Computed values

crystal & symmetry & theory & formation energy [eV/atom] \\
\hline
Sn3SbBi3 & P-1 & r²SCAN & 0.1 \\